Computed values

SevenNet-0 (machine-learned potential) gives Ta3V7Ge6 in P-62m a G_VRH of 55.27 GPa, an aggregate Young's modulus Y (VRH) of 150.2 GPa, a single-crystal elastic constant C11 of 277.4 GPa, a single-crystal elastic constant C12 of 149.9 GPa, a single-crystal elastic constant C13 of 126.4 GPa and a single-crystal elastic constant C33 of 244.3 GPa.